At the MACE-MPA-0+D3(BJ) (machine-learned potential) level, Si3GeO8 in C2 shows an enthalpy of mixing ΔH$_{mix}$ from the P41212 end members SiO$_2$ and GeO$_2$ of 4.216 meV/atom.